DFT results

formula  case  method  remark  result
Ru(0001) surface with a monolayer of hydrogen adsorbed at fcc hollow sites  F atom (in ClF; bonded to Cl) of reacted ClF3 (split into ClF2 (on Ru) and F (on Ru)), adsorbate coverage of 0.99 per nm²  RPBE ΔSCF on r²SCAN+rVV10 geometries  its lab check passed, but had no case like this; other products may be lower  core-level F 1s binding energy (from the Fermi level, calibrated to one measured line) 683.21 eV
Ti–Te pair (neutral atoms, isolated)  energies in the center-of-mass system, collision at zero impact parameter, lowest state found  scalar-relativistic Hartree-Fock  not checked against measurements  distance of closest approach (at 1 eV) 2.066 Å; distance of closest approach (at 3 eV) 1.973 Å; distance of closest approach (at 10 eV) 1.744 Å; distance of closest approach (at 30 eV) 1.471 Å; distance of closest approach (at 100 eV) 1.152 Å; distance of closest approach (at 300 eV) 0.869 Å
N occupying the oxygen site in amorphous 2:2:1 In-Ga-Zn oxide  O site, original bond lengths Ga–O 1.93 Å, In–O 2.09 and 2.15 Å, Zn–O 2.15 Å, E_F at the CBM, referenced to ½N₂ and ½O₂  HSE  a learned potential made the glass; not checked against measurements, and a related check on crystals missed; a single hole may be bound too weakly; one site in one model  formation energy (charge 0) 4.93 eV
beta-MoGe₂  r2SCAN-relaxed structure  HSE06 + Boltzmann transport with a constant mean free path  the same calculation in r2SCAN missed its lab check; the mean Hall coefficient's sign depends on the scattering that is assumed  apparent carrier density from the size of the mean Hall coefficient at 295 K 0.761 ×10²² cm⁻³; Hall mobility at 295 K per nm of mean free path 0.980 cm²/(V s)
HCOO adlayer on the Pt(111) surface  A = 1.29 nm²  rev-vdW-DF2  at best metastable in rev-vdW-DF2; a forced packing, past saturation  work function (10.9 per nm²) 7.78 eV; mean Bader charge per adsorbate (10.9 per nm²) -0.34 e
hydroxylated HfO₂ (monoclinic) (1̄11), 2.3 terminal + 2.3 bridging OH/nm^2  reaction O-H* + O-Hf(MeCp)2(OMe)* → (O)2Hf(MeCp)2* + MeOH (later ligand exchange; following O-H* + Hf(MeCp)2Me(OMe) → O-Hf(MeCp)2(OMe)* + CH4; the grafted Hf is bonded to one O of the surface), surface supercell of 1.31 nm²  rev-vdW-DF2//r²SCAN+rVV10  not checked against measurements; other bonds change too  reaction energy (to the separated products) 1.80 eV; reaction energy (to the adsorbed products, before desorption) 1.29 eV; desorption energy of the gaseous product 0.51 eV
rutile TiO2 with 2 Al for Ti and 1 O vacancy in 8 formula units  lowest arrangement found, (110) film clamped to the lattice of RuO2, space group Cm, the ideal rutile cell's axes a ≤ b  r²SCAN+rVV10  not checked against measurements; undoped rutile TiO2 comes out much too soft; includes local shifts around the defects  mean polar displacement of Ti along a 0.035 Å; mean polar displacement of Ti along b 0.035 Å; mean polar displacement of Ti along c 0.107 Å
α-Al₂O₃  tantalum substituting for aluminum, net charge +2 e  GGA-PBEsol  -  on-site force constant of Ta (softest direction) 33.4 eV/Å²; on-site force constant of Ta (intermediate direction) 40.1 eV/Å²; on-site force constant of Ta (stiffest direction) 40.1 eV/Å²